Simulation summary

Zr2Ni7 [C2/m] / r²SCAN / ratio of the DOS at E$_{F}$ to the average DOS on the emptier side 1.285 / average density of states on the emptier side 0.62 per eV per atom